1. In₄N₃Sb (R3m): SCAN (remark: doubtful: it includes the strain energy of another functional's geometry) E_f 0.0 eV/atom
2. YSc₂In₂N₅ (Cm), +1.5% biaxial strain parallel to (001): PBEsol low-frequency dielectric constant 60
3. BeCN₂ (I4̄2d): PBEsol calculated band gap 4.3 eV
4. MgHfO3 (R3c): HSE06 (remark: doubtful: it includes the strain energy of another functional's geometry) E_f -3.3 eV/atom
5. InSnSb (P3m1): PBEsol K0 42 GPa
6. Hf₂Co (P3̄m1), in the Hf₂Ru lattice: PBEsol frequency of the lowest Γ-point optical mode (negative values denote imaginary frequencies) -53.46 1/cm
7. MgZr2C (R3m): PBEsol ⟨ρλ⟩ (orientational average) 17.62 10⁻¹⁶ Ω m², ρλ figure of merit for basal-plane transport 15.02 10⁻¹⁶ Ω m², product of resistivity and electron mean free path along the c direction 26.97 10⁻¹⁶ Ω m², Poisson's ratio from the Hill-averaged bulk and shear moduli 0.376
8. AgCuHgSiTe4 (I-4): r2SCAN frequency of the lowest Γ-point optical mode (negative values denote imaginary frequencies) 27.41 1/cm
9. HfCl₄ (hafnium(IV) chloride) (I4₁/amd): r2SCAN ε∞ (isotropic average) 4.277, mean long-wavelength refractive index 2.068, ne − no -0.151
10. LiLu₂TaO₆ (P2₁/c): vdW-DF calculated band gap 4.2 eV
11. K₃Sc₃TeSe₅ (Cm): HSE06 hole effective mass (harmonic mean over directions) 0.388 mₑ, arithmetic mean of the Voigt and Reuss shear moduli 25.87 GPa, isotropic Young's modulus in the Voigt–Reuss–Hill (VRH) scheme 64.02 GPa, max. Γ phonon freq. (computed cell) 278.9 1/cm, KScSe₂–KScTe₂ mixing energy (R3̄m endmembers as reference) 10.79 meV per atom, Poisson's ratio from the Hill-averaged bulk and shear moduli 0.238
12. NiCu (P6̄m2), in the PdCu lattice: SCAN magnetic moment 0.4 μB/atom